Sc₂Rh₃Zn₂ [C2/m]; r2SCAN meta-GGA; wavelength (dip in reflectance): 390 nm; reflectance (dip in reflectance): 39 %
La₃In₂Al [P3̄m1]; r2SCAN meta-GGA; wavelength (dip in reflectance): 620 nm; reflectance (dip in reflectance): 56 %
Y₂Rh₃Al [R3̄m]; r2SCAN meta-GGA; wavelength (dip in reflectance): 610 nm; reflectance (dip in reflectance): 55 %
ordered Ba₀.₅Ca₀.₅Ge₂ [Immm]; r2SCAN meta-GGA; wavelength (dip in reflectance): 640 nm; reflectance (dip in reflectance): 37 %